[r²SCAN+rVV10] Cl2 adsorbed on bare GaN(10-10), coverage 1.01 per nm², intact (remark: at best metastable, as a reacted form is lower in r2SCAN+rVV10): Q_Bader(adsorbate), net = -0.33 e, VL shift upon adsorption = 0.84 eV
[RPBE-D3//r²SCAN+rVV10] AlMe2Cl adsorbed on bare α-quartz SiO2(0001), closed by siloxane bridges, coverage 0.70 per nm², intact (remark: not checked against measurements): adsorption energy referenced to ½ [Me2AlCl]2 = 0.11 eV